First-principles data

electron-impact fragmentation of Co(SiH3)(CO)4 gas into the anion Co(SiH3)(CO)3⁻ and the cation CO⁺ / B2GP-PLYP-D3(BJ)//ωB97X-D3(BJ) (remark: not checked against measurements; the double hybrid and the other functionals disagree; spin-contaminated) / thermochemical onset at 0 K: 15.46 eV
gas-phase dissociative ionization e⁻ + SnMeEt → SnEt⁺ + CH3 + 2 e⁻ / r2SCAN-D4//ωB97X-D3(BJ) (remark: not checked against measurements) / thermochemical onset at 0 K: 8.96 eV
electron-attachment-induced fragmentation of vapor-phase CrO2Br into CrOBr⁻ and neutral O / r2SCAN-D4//ωB97X-D3(BJ) (remark: not checked against measurements) / thermochemical onset at 0 K: 3.21 eV
gas-phase ion-pair formation e⁻ + SnH2(SiH3) → SnH2⁺ (as loosely held pieces) + SiH3⁻ + e⁻ / CCSD(T)//ωB97X-D3(BJ) (remark: not checked against measurements) / thermochemical onset at 0 K: 8.07 eV
loss of F⁻ from GaF2(OH) on gas-phase electron attachment to leave neutral GaF(OH) / r2SCAN-D4//ωB97X-D3(BJ) (remark: not checked against measurements) / thermochemical onset at 0 K: 1.84 eV
dipolar dissociation (DD) channel e⁻ + Al(NCO)3 → [NCO]⁻ + [Al(NCO)2]⁺ + e⁻ (gas phase) / B2GP-PLYP-D3(BJ)//ωB97X-D3(BJ) (remark: not checked against measurements) / thermochemical onset at 0 K: 9.40 eV
gas-phase dissociative electron attachment e⁻ + Ga(OMe) → Ga + OCH3⁻ / r2SCAN-D4//ωB97X-D3(BJ) (remark: not checked against measurements) / thermochemical onset at 0 K: 2.56 eV
dissociative ionization of gas-phase MoF3Cl2 by electron impact to give MoF3Cl⁺ + Cl + 2e⁻ / PBE0-D3(BJ)//ωB97X-D3(BJ) (remark: not checked against measurements) / thermochemical onset at 0 K: 11.74 eV
gas-phase dissociative ionization e⁻ + CH2=CMeCOOMe → CH3OCO + CH3CCH2⁺ + 2 e⁻, parent molecule: methyl methacrylate / CCSD(T)//ωB97X-D3(BJ) / thermochemical onset at 0 K: 11.95 eV
dipolar dissociation (DD) channel e⁻ + GaF(NH2) → [NH2]⁻ + [GaF]⁺ + e⁻ (gas phase) / B2GP-PLYP-D3(BJ)//ωB97X-D3(BJ) (remark: not checked against measurements) / thermochemical onset at 0 K: 11.09 eV
the gas-phase dissociative ionization e⁻ + AcOtBu → OtBu + CH3CO⁺ + 2 e⁻, parent molecule: tert-butyl acetate / PBE0-D3(BJ)//ωB97X-D3(BJ) / thermochemical onset at 0 K: 11.13 eV
OAc⁻ formation from SnCl3(OAc) by gas-phase DEA with loss of neutral SnCl3 / B2GP-PLYP-D3(BJ)//ωB97X-D3(BJ) (remark: not checked against measurements) / thermochemical onset at 0 K: 0.42 eV